compound & case & method & remark & Zr 3d5/2 core-level shift excluding final-state screening, relative to the same line of the substrate [eV] \\
\hline
bare, unpassivated ($\bar{1}$11) surface of the monoclinic polymorph of ZrO$_2$ & surface Zr atom (bonded to 6 O, and to O of the adsorbate; 1.4 Å below the adsorbate-free surface's top heavy atom; one of 3 alike) beside intact adsorbed dicobalt hexacarbonyl tert-butylacetylene, coverage 0.75 per nm² & r2SCAN ΔSCF on r2SCAN+rVV10 geometries & its lab check passed, but had no case like this; at best metastable, as a reacted form is lower; less sure for a transition metal in a compound & 0.05 \\